| compound | space group | functional | result |
|---|---|---|---|
| Zr5TiIn6 intermetallic | No. 71 | r²SCAN | mean net atomic charge of Zr from Bader analysis 0.87 e; mean net atomic charge of Ti from Bader analysis 0.84 e; mean net atomic charge of In from Bader analysis -0.87 e |
| ordered PuBr0.5Cl1.5 | No. 12 | r2SCAN+rVV10 | first-neighbor distance r(Pu–Cl) 2.83 Å; first-neighbor distance r(Pu–Br) 3.04 Å |
| barium manganese palladium antimonide Ba2MnPd3Sb4 | No. 115 | r2SCAN+rVV10 | maximum spin moment within an atomic sphere 4.13 μ_B |
| O6P2Sn | No. 61 | r²SCAN | electronic band gap at the r2SCAN level without SOC 4.14 eV |